{"compound": "Sc3SiTe2", "space_group": "C2/m", "system": "(010) surface, 18.0 Å film", "method": "HSE", "work function [eV]": 3.65}